First-principles data

Compound, Symmetry, System, Functional, Remark, Mean outward shift of the defect site's first shell of neighbours [Å], Largest shift of a host atom [Å]
orthorhombic CaHfO3, Pnma, "neutral Ca-on-Hf antisite, 40-atom cell", DFT-r2SCAN, -, 0.142, 0.190
MgZn5O6, "P-4m2, No. 115", "neutral Mg vacancy (VMg), 48-atom cell", DFT-r2SCAN, -, 0.304, 0.305
YScSe2, "P-3m1, No. 164", "neutral Se vacancy (VSe), 36-atom cell", DFT-r2SCAN, -, -0.043, 0.065
antarcticite (CaH12O6Cl2), -, "neutral Cl vacancy (VCl), 42-atom cell", DFT-r2SCAN, -, -0.033, 0.125
Sc5AsTe5, "C2/m, No. 12", "neutral Te on the Sc site (TeSc) (site 1 of 3), 33-atom cell", DFT-r2SCAN, -, 0.253, 1.003
AgNCO, "R-3, No. 148", "neutral C vacancy (VC), 24-atom cell", DFT-HSE06, -, -1.123, 1.247
Zr2Mo3Si4, P21/c, "neutral Zr vacancy, 36-atom cell", DFT-r2SCAN, -, -0.120, 0.182
ordered CaIrGe0.5Si0.5, "P4mm, No. 99", "neutral Si vacancy (VSi), 24-atom cell", DFT-r2SCAN, -, -0.020, 0.121
MgZrRhZn, "F-43m, No. 216", "neutral Zn vacancy (VZn), 32-atom cell", DFT-r2SCAN, -, -0.088, 0.219
In6GaBi, P4/mmm, "neutral Bi-on-Ga antisite, 32-atom cell", DFT-r2SCAN, -, 0.097, 0.197
Cs2TlMnCl6, "Fm-3m, No. 225", "neutral Cl vacancy (VCl), 40-atom cell", DFT-r2SCAN, -, 0.233, 0.280
SrPt3P, "Pm, No. 6", "neutral P vacancy (VP), 30-atom cell", DFT-r2SCAN, -, -0.054, 0.092
Ag6ZnSn2, "Immm, No. 71", "neutral Zn on the Ag site (ZnAg) (11-fold site), 27-atom cell", DFT-r2SCAN, -, -0.017, 0.053
ZrPd14Au, "P4/mmm, No. 123", "neutral Zr on the Pd site (ZrPd) (site 5 of 5), 32-atom cell", DFT-r2SCAN, -, 0.008, 0.209
RuAl12, "Im-3, No. 204", "neutral Ru on the Al site (RuAl), 26-atom cell", DFT-r2SCAN, -, -0.064, 0.233
ordered Sc0.875Al0.125N, "Pmmm, No. 47", "neutral Sc vacancy (VSc) (site 1 of 4), 32-atom cell", DFT-r2SCAN, -, 0.112, 0.140
Pb7S6Se, R-3, "neutral Pb vacancy (next to 6 S), 28-atom cell", DFT-r2SCAN, -, 0.159, 0.182
Ir2Ni4In2C, P4/mmm, "neutral In-on-Ir antisite, 36-atom cell", DFT-r2SCAN, -, 0.154, 0.154
Al4Hf2ZrC6, "R-3m, No. 166", "neutral Zr vacancy (VZr), 52-atom cell", DFT-r2SCAN, -, 0.104, 0.104
Mg3Y3PdGa2, "P31m, No. 157", "neutral Mg on the Ga site (MgGa), 27-atom cell", DFT-r2SCAN, -, 0.097, 0.117
Ge3Si6C, "Imm2, No. 44", "neutral Ge vacancy (VGe) (site 3 of 3), 50-atom cell", DFT-r2SCAN, -, -0.321, 0.522
Al6BP7, "R3m, No. 160", "neutral Al vacancy (VAl) (site 5 of 6), 56-atom cell", DFT-r2SCAN, -, -0.004, 0.097
Hf5Sn4, "P63/mcm, No. 193", "neutral Sn vacancy (VSn) (8-fold site), 36-atom cell", DFT-r2SCAN, -, -0.098, 0.112
Cs2ReFBr5, "I4mm, No. 107", "neutral Cs vacancy (VCs), 36-atom cell", DFT-r2SCAN, not the ground state, 0.058, 0.218
Ca2Mn2O2SSe, "P1, No. 1", "neutral O vacancy (VO) (site 2 of 2), 32-atom cell", DFT-HSE06, -, -0.136, 0.199
ordered MgZr0.5Ti0.5N2, "P2/m, No. 10", "neutral Zr vacancy (VZr), 48-atom cell", DFT-r2SCAN, -, 0.080, 0.143
Pd12Au3Bi, "P4/mmm, No. 123", "neutral Au vacancy (VAu) (site 1 of 2), 32-atom cell", DFT-r2SCAN, -, -0.060, 0.096
Ti2RhPtCu2Al2, "P-4m2, No. 115", "neutral Cu vacancy (VCu) (site 1 of 2), 32-atom cell", DFT-r2SCAN, -, -0.061, 0.122
CrPt4PdP, P4/mmm, "neutral Pd vacancy, 28-atom cell", DFT-PBEsol, -, -0.053, 0.067
LaCu6Si2, "P4/mmm, No. 123", "neutral Si vacancy (VSi), 36-atom cell", DFT-r2SCAN, -, 0.024, 0.103
MgZn7O8, Cm, "neutral Zn vacancy (site 3 of 7), 32-atom cell", DFT-r2SCAN, -, 0.167, 0.203
Ti4Co3Pd, "R-3m, No. 166", "neutral Co vacancy (VCo) (14-fold site), 32-atom cell", DFT-r2SCAN, doubtful, -0.007, 0.177